Calculated properties

crystal & symmetry & case & method & DOS within ~0.2 eV of E$_F$ [states/eV per atom] \\
\hline
ZnPd & R-3m & (11-20)-oriented surface, 4.2 Å thick film & GGA-PBEsol & 0.410 \\